Within r²SCAN, Hf substituting for W in hexagonal WO3 (P6/mmm) (11.1% Hf) is found to have an a of 7.436 angstrom, a cell length c of 3.838 angstrom, an average nearest-neighbor distance at the 6-coordinate dopant site of 2.037 angstrom and a ΔV/V (per-atom volumes) of 2.879 %.